Simulation summary

Mg2TaPt9 (P4/mmm) | r2SCAN | resistivity × MFP, worst axis 15.5 ×10⁻¹⁶ Ω m²
monoclinic ordered Ti$_{2}$Te$_{2.5}$S$_{0.5}$ (C2/m) | r2SCAN | resistivity × MFP, worst axis 169 ×10⁻¹⁶ Ω m²
tetragonal RuPd$_{12}$Pt$_{3}$ (P4/mmm) | r2SCAN | resistivity × MFP, worst axis 10.2 ×10⁻¹⁶ Ω m² | current spin polarisation P 33 %
monoclinic FePd$_{2}$Pt$_{8}$ (C2/m) | r2SCAN | resistivity × MFP, worst axis 11.4 ×10⁻¹⁶ Ω m² | current spin polarisation P 17 %